First-principles data

HSE06 hybrid DFT run on AgP3O6 (P2/m) (remark: doubtful: two programs disagree under PBEsol) finished: angle β between the conventional lattice vectors a and c = 98.32 deg